First-principles data

| crystal | space group | case | theory | remark | theoretical band-gap energy [eV] |
|---|---|---|---|---|---|
| AgTeO3 | P21/m | - | HSE06 hybrid DFT | - | 2.79 |
| KIOF4 | P4/n | - | G0W0 with spin-orbit coupling | - | 8.74 |
| NaBe2(BO3)F2 | P2_1 | - | HSE06 hybrid DFT | - | 8.11 |
| Cs2AgNbSe4 | Fddd | - | HSE06 hybrid DFT | - | 2.29 |
| Zr5ZnSn3 | P6_3/mcm | - | DFT (PBE) | - | 0.00 |
| KNaNb2O6 | Imm2 | - | r2SCAN meta-GGA | - | 2.54 |
| Li3YAs2 | P-3m1 | - | DFT (PBE) | - | 0.13 |
| Y2Zn2InH2 | P4bm | - | r2SCAN meta-GGA | - | 0.00 |
| monoclinic Na3Sc2(PO4)3 | Cc | - | HSE06 hybrid DFT | - | 6.83 |
| WMo3Se4I4 | R3m | start: r²SCAN | GW (G0W0 from r2SCAN) | - | 1.69 |
| U2WC3 | P6_3/mmc | - | r2SCAN meta-GGA | - | 0.00 |
| Mg2Cd2TeS3 | Pmc21 | - | HSE06 hybrid DFT | - | 1.92 |
| KCaLaWO6 | F-43m | - | HSE06 hybrid DFT | - | 4.07 |
| CsAgCu2Se2 | C2/m | no spin | DFT (PBE) | - | 1.75 |
| Sc3CNF2 | R3m | - | HSE06 hybrid DFT | - | 1.19 |
| Tl2HfCl2F4 | I4/mmm | - | HSE06 hybrid DFT | - | 4.81 |
| cubic K2TeCl6 | Fm-3m | - | HSE06 hybrid DFT | - | 3.11 |
| Cu2MgSiTe4 | I-42m | - | HSE06 with spin-orbit coupling | - | 1.45 |
| Ti2RuZn | Fm-3m | - | r2SCAN meta-GGA | - | 0.00 |
| PbSb2F12 | P-3 | - | r2SCAN meta-GGA | - | 5.38 |
| NdBi2O4Br | P4/mmm | - | DFT (PBE) | 4f levels left out | 1.29 |
| half-Heusler LiInSn | F-43m | - | HSE06 hybrid DFT | - | 0.12 |
| K2SnBr6 | Pc | - | HSE06 hybrid DFT | - | 3.08 |
| BaAlReO6 | P312 | no spin | r2SCAN meta-GGA | - | 2.18 |